{"formula": "monoclinic Th₂OsSi₂", "sg": "#12", "xc": "r²SCAN+rVV10", "bulk elastic modulus [GPa]": 118}